Computed values

With r2SCAN, we obtain for MgCdPb₂As₄ (I-4) (on the lattice of MgCdPb2P4) a lowest Γ-point phonon frequency excluding acoustic modes (imaginary reported as negative) of 22.72 cm-1. With rVV10, we obtain for Ge₃O₄ (P2₁/c) (+0.75% uniaxial strain along [001]) a lowest Γ-point phonon frequency excluding acoustic modes (imaginary reported as negative) of 95.84 cm-1. Calculations on Pb₂SiGe₃ (Cm) with PET-MAD-S 1.6 (machine-learned potential) yield a lowest Γ-point phonon frequency excluding acoustic modes (imaginary reported as negative) of 41.99 cm-1. Calculations on Sn₄S₅Se₃ (Pm) with r2SCAN+D3(BJ) yield a lowest Γ-point phonon frequency excluding acoustic modes (imaginary reported as negative) of 24.30 cm-1. With r2SCAN, we obtain for Cr₃Co₄Zn (R-3m) a lowest Γ-point phonon frequency excluding acoustic modes (imaginary reported as negative) of 144.9 cm-1. Calculations on BaCd₂AgZn (I4mm) with PBEsol yield a lowest Γ-point phonon frequency excluding acoustic modes (imaginary reported as negative) of 65.71 cm-1. Calculations on WPtCu (P4/nmm) (+2% biaxial strain in the (110) plane, other dimensions held) with MACE-MPA-0 (machine-learned potential) yield a lowest Γ-point phonon frequency excluding acoustic modes (imaginary reported as negative) of 35.51 cm-1. With PET-MAD-S 1.6 (machine-learned potential), we obtain for AgCuZnGeTe₄ (I-4) a lowest Γ-point phonon frequency excluding acoustic modes (imaginary reported as negative) of 47.00 cm-1, an average lattice thermal conductivity at 300 K of 4.189 W/(m·K), a lattice contribution to the thermal conductivity normal to the c axis at 300 K of 4.407 W/(m·K), a c-axis phonon thermal conductivity κph at T = 300 K of 3.755 W/(m·K) and an average κL at 300 K (isotopically pure) of 4.246 W/(m·K). With r2SCAN, we obtain for LaAuZnAs₂ (P3m1) a lowest Γ-point phonon frequency excluding acoustic modes (imaginary reported as negative) of 46.81 cm-1. Calculations on Ga5P2As2Sb (R3m) with PET-MAD-S 1.6 (machine-learned potential) yield a lowest Γ-point phonon frequency excluding acoustic modes (imaginary reported as negative) of 43.59 cm-1. Calculations on In2AlGaS4 (Cm) (-0.5% biaxial strain in the (010) plane) with r2SCAN yield a lowest Γ-point phonon frequency excluding acoustic modes (imaginary reported as negative) of 32.77 cm-1, a mean electronic dielectric constant ε∞ of 7.920 and an isotropically averaged refractive index n(λ → ∞) of 2.814. Calculations on Sr2EuCaMg2 (I4/mmm) with PBEsol (remark: not the ground state) yield a lowest Γ-point phonon frequency excluding acoustic modes (imaginary reported as negative) of 51.27 cm-1. With HSE06, we obtain for NiLa₃O (Pm-3m) a lowest Γ-point phonon frequency excluding acoustic modes (imaginary reported as negative) of -62.25 cm-1. With LDA, we obtain for La₂OS₂ (Ibam) a lowest Γ-point phonon frequency excluding acoustic modes (imaginary reported as negative) of 92.71 cm-1. With HSE06, we obtain for Sr₃VBiO₈ (R3m) a lowest Γ-point phonon frequency excluding acoustic modes (imaginary reported as negative) of -165.5 cm-1. With PBEsol, we obtain for SrAuAg (P-6m2) a lowest Γ-point phonon frequency excluding acoustic modes (imaginary reported as negative) of 59.71 cm-1. With SevenNet-l3i5 (machine-learned potential), we obtain for Ge₂STe (Cm) (remark: doubtful: it relaxed to a cell whose proportions differ from the given one's by over 8%) a lowest Γ-point phonon frequency excluding acoustic modes (imaginary reported as negative) of 57.77 cm-1. With r2SCAN+D3(BJ), we obtain for S (P3₂21) (-0.75% uniaxial strain along [0001]) a lowest Γ-point phonon frequency excluding acoustic modes (imaginary reported as negative) of 23.15 cm-1. With r2SCAN, we obtain for Mg6SSe2Te3 (Pm) (-2.4% biaxial strain in the (100) plane) a lowest Γ-point phonon frequency excluding acoustic modes (imaginary reported as negative) of 38.16 cm-1, a mean electronic dielectric constant ε∞ of 4.654 and an isotropically averaged refractive index n(λ → ∞) of 2.157. Calculations on 2H-Si (+4.5% shear strain between [1-100] and [0001]) with r2SCAN yield a lowest Γ-point phonon frequency excluding acoustic modes (imaginary reported as negative) of 108.6 cm-1. Calculations on In₄AlP₄As (Imm2) (+3% biaxial strain in the (010) plane, other dimensions held) with PBEsol yield a lowest Γ-point phonon frequency excluding acoustic modes (imaginary reported as negative) of 50.25 cm-1. With PBEsol, we obtain for BaCdPt₂Ga (I-4m2) (remark: doubtful: it relaxed to a cell whose proportions differ from the given one's by over 8%) a lowest Γ-point phonon frequency excluding acoustic modes (imaginary reported as negative) of 58.99 cm-1. With PET-OMAD-S (machine-learned potential), we obtain for BaCuAs (P-6m2) a lowest Γ-point phonon frequency excluding acoustic modes (imaginary reported as negative) of 97.64 cm-1. Calculations on Ta₆O (C2/m) with SevenNet-0 (machine-learned potential) yield a lowest Γ-point phonon frequency excluding acoustic modes (imaginary reported as negative) of 39.43 cm-1. With HSE06, we obtain for Au₃Li (P4/mmm) a lowest Γ-point phonon frequency excluding acoustic modes (imaginary reported as negative) of 47.87 cm-1. With PET-OMAD-S (machine-learned potential), we obtain for Sc₃HfTi₂P₆ (C2/m) a lowest Γ-point phonon frequency excluding acoustic modes (imaginary reported as negative) of 111.0 cm-1. Calculations on La₂Pt₂Al (Immm) with MACE-MPA-0 (machine-learned potential) yield a lowest Γ-point phonon frequency excluding acoustic modes (imaginary reported as negative) of 66.26 cm-1. With HSE06, we obtain for Ir₂B (Pnnm) a lowest Γ-point phonon frequency excluding acoustic modes (imaginary reported as negative) of -74.97 cm-1. Calculations on BaMgAuAg (R3m) with MACE-MPA-0 (machine-learned potential) yield a lowest Γ-point phonon frequency excluding acoustic modes (imaginary reported as negative) of 58.10 cm-1. With HSE06, we obtain for NaLiBe₂Sb₂ (P-3m1) (+2.4% uniaxial strain along [11-20]) a lowest Γ-point phonon frequency excluding acoustic modes (imaginary reported as negative) of 53.61 cm-1. With HSE06+D3(BJ), we obtain for ZrSe₂I₂ (C2/m) (+1% biaxial strain in the (001) plane) a lowest Γ-point phonon frequency excluding acoustic modes (imaginary reported as negative) of 47.23 cm-1. Calculations on PbSi5C6 (Pmm2) with PET-OMAD-S (machine-learned potential) yield a lowest Γ-point phonon frequency excluding acoustic modes (imaginary reported as negative) of 107.0 cm-1, an average lattice thermal conductivity at 300 K of 96.02 W/(m·K) and an average κL at 300 K (isotopically pure) of 104.2 W/(m·K).